Computed values

- In2WSbO8 (Cmmm): r2SCAN density 7.437 g/cm³, mean distance to the nearest neighbour 1.983 Å, lattice constant a 6.697 Å, lattice constant b 6.903 Å, lattice constant c 6.407 Å, mean distance from the W site to its 6 nearest neighbours 1.952 Å
- GaCo2La (R-3m): HSE06 transverse speed of sound in a polycrystal 2.224 km/s, elastic Debye temperature 270.0 K
- Zr2Mg3 (R-3m), +2% (0001) biaxial strain: r2SCAN density of states within about 0.2 eV of the Fermi level 0.583 states/eV per atom, energy relative to the unstrained cell 7.275 meV/atom, mean in-plane stress, positive in tension 2.540 GPa
- GaBiSeTe2 (R-3m): HSE06 (remark: doubtful) calculated smallest direct gap 0.747 eV
- CdGeTeO6 (P312): PBEsol static dielectric constant 11.3
- B2Al4AsSb5 (P3m1): TPSS calculated band gap 0.00 eV
- Cu4NiZr (F-43m), constrained to the ZrAuCu4 lattice: PBEsol resistivity at 300 K 32.0 μΩ cm
- Rh2TiV3 (P4mm): r2SCAN formation energy -0.38 eV/atom